Calculated properties

r²SCAN gives Mn_Ti at the (113) twin boundary in C54 TiSi2 (A = 0.72 nm² per solute, unit cell set with c > b > a) (remark: not checked against measurements; the fracture surfaces are metastable) a free-surface minus interface segregation energy per solute atom (Rice-Wang, negative = embrittling), with the most stable site on either fracture surface of -0.20 eV, a change in work of separation per unit area (solute at its most stable site on either fracture surface) of -0.04 J/m2 and a FS segregation energy of the solute from a substitutional site in bulk TiSi2, minimum-energy site on either fracture surface (negative = bound) of -1.18 eV.
PBEsol predicts that Ti substituting for Al at the coincidence interface of Al3Sc(111) with N-terminated wurtzite AlN(000-1) (one solute atom per 1.16 nm², matched at 4:13 surface cells, rotated by 13.9°, AlN strained by 3.2% and 3.2%) (remark: the same calculation in r2SCAN missed its lab check; an idealized interface, with no sites tried inside the AlN; the conductor would break within itself first; the fracture surfaces are metastable) has a ΔW_sep per solute atom (Rice-Wang), solute on the Al3Sc fracture surface, negative for embrittlement of 0.59 eV.
PBEsol predicts that Co in place of Al at the coincident-lattice interface between the Al-terminated (001) face of θ-CuAl2 and the Ta-terminated (0001) face of WC-type TaN (solute coverage 1 atom per 1.08 nm², 3:15 coincidence cell, 15° rotation, TaN strained 0.1% and -3.7%) (remark: the same calculation in r2SCAN missed its lab check; an idealized interface, with no sites tried inside the TaN; a lower, rearranged form isn't counted; the conductor would break within itself first; the fracture surfaces are metastable) has a ΔW_sep per solute atom (Rice-Wang), solute on the CuAl2 fracture surface, negative for embrittlement of -1.13 eV.
PBEsol predicts that W impurity at the Σ9 (114)[1-10] symmetric tilt grain boundary in face-centered cubic Ir (one segregated atom for every 1.25 nm² of boundary) (remark: only its sign in r2SCAN was checked against measurements; the parted cell's thin grains changed as it relaxed) has a free-surface minus interface segregation energy per solute atom (Rice-Wang, negative = embrittling), with the most stable site on either fracture surface of 0.06 eV.